formula & space group & theory & result \\
\hline
La2SiP & Cmcm & r²SCAN+rVV10 & energy of formation -1.31 eV/atom \\
Sr2AuAs2 & C2/m & r²SCAN+rVV10 & elastic constant (C11) 89.0 GPa; elastic constant (C12) 27.4 GPa; elastic constant (C13) 38.8 GPa; elastic constant (C22) 125 GPa; elastic constant (C23) 38.7 GPa; elastic constant (C33) 83.0 GPa \\
Na2Tl3OsO6 & C2/m & r2SCAN & site moments (Os) 0.47 μB \\
Y4AsSe3 & I4/mmm & r2SCAN & bulk modulus 82 GPa \\
V2CrSi6 & C222 & r2SCAN & elastic constant (C44) 151 GPa; elastic constant (C55) 152 GPa; elastic constant (C66) 177 GPa \\
TaNb4Rh5 & P4/mmm & r2SCAN & elastic constant (C11) 387 GPa; elastic constant (C12) 138 GPa; elastic constant (C13) 180 GPa; elastic constant (C33) 398 GPa; elastic constant (C44) 109 GPa; elastic constant (C66) 29.0 GPa \\
RbK2Cu3Sb2 & R-3m & r²SCAN+rVV10 & electron mass (in the ab plane) 0.30 m_e; electron mass (along c) 0.89 m_e \\
Cs3YAc2S6 & C2/m & r²SCAN + spin-orbit coupling & r2SCAN gap with the coupling 2.81 eV \\
Tl4CrI6 & Cccm & r²SCAN+U+rVV10 & bulk modulus 18 GPa \\
TiFe4Rh & F-43m & r2SCAN & interband ε2 (3 eV) 17; interband ε2 (5 eV) 7.1 \\
Sc3MgHf2 & P4/mmm & r2SCAN & wavelength (dip in reflectance) 420 nm; reflectance (dip in reflectance) 44 % \\
Ba4Pt3O9 & P1 & r2SCAN & volume 15.9 Å³/atom \\